DFT results

We ran DFT-r2SCAN on Cr3Si-type V₃Ge (remark: the magnetic order is undecided) and found that its maximum local magnetic moment is 0.12 Bohr magnetons, its saturation magnetization is 0.11 T, its magnitude of the spin polarization at the Fermi level is 33 % and its energetic preference for ferromagnetism over the lowest-lying alternative ordering is 1 meV per magnetic atom.

We ran DFT-r2SCAN on orthorhombic V₃C [Immm, no. 71] (remark: the magnetic order is undecided) and found that its maximum local magnetic moment is 0.71 Bohr magnetons, its saturation magnetization is 0.00 T, its magnitude of the spin polarization at the Fermi level is 0.00 % and its energetic preference for ferromagnetism over the lowest-lying alternative ordering is -3.5 meV per magnetic atom.

When orthorhombic Ni₂Gd₇Te₂ [Imm2, no. 44] is calculated with DFT-r2SCAN (remark: the magnetic order is undecided), the maximum local magnetic moment is 7.53 Bohr magnetons, the saturation magnetization is 2.12 T, the magnitude of the spin polarization at the Fermi level is 5 % and the energetic preference for ferromagnetism over the lowest-lying alternative ordering is 2 meV per magnetic atom.

We ran DFT-r2SCAN on orthorhombic Al₅RuMn₄ [Pmmm, no. 47] and found that its maximum local magnetic moment is 3.21 Bohr magnetons, its saturation magnetization is 0.00 T, its magnitude of the spin polarization at the Fermi level is 0.00 % and its energetic preference for ferromagnetism over the lowest-lying alternative ordering is -17 meV per magnetic atom.

When rhombohedral AlFe₂Ho [R3̄m, no. 166] is calculated with DFT-r2SCAN (remark: 4f moments left out), the maximum local magnetic moment is 2.44 Bohr magnetons, the saturation magnetization is 0.00 T, the magnitude of the spin polarization at the Fermi level is 0.00 % and the energetic preference for ferromagnetism over the lowest-lying alternative ordering is -32 meV per magnetic atom.

When tetragonal Sn₂Co₃Ti₂ [P4̄m2, no. 115] is calculated with DFT-r2SCAN (remark: the magnetic order is undecided), the maximum local magnetic moment is 1.41 Bohr magnetons, the saturation magnetization is 0.22 T, the magnitude of the spin polarization at the Fermi level is 2 % and the energetic preference for ferromagnetism over the lowest-lying alternative ordering is 0.0 meV per magnetic atom.

When orthorhombic PbZr₂Ce [Cmcm, no. 63] is calculated with DFT-r2SCAN (remark: the magnetic order is undecided), the maximum local magnetic moment is 1.14 Bohr magnetons, the saturation magnetization is 0.14 T and the magnitude of the spin polarization at the Fermi level is 25 %.

We ran DFT-r2SCAN on tetragonal CoKO₂ [P4/nmm, no. 129] (remark: the magnetic order is undecided) and found that its maximum local magnetic moment is 2.61 Bohr magnetons and its saturation magnetization is 0.00 T.